DFT results

formula & space group & theory & result \\
\hline
Zn2NiCo2Y & No. 191 & r²SCAN & energy of formation -0.20 eV/atom \\
Bi2Pd2Ba13 & No. 71 & GGA-PBE & volume 48.4 Å³/atom \\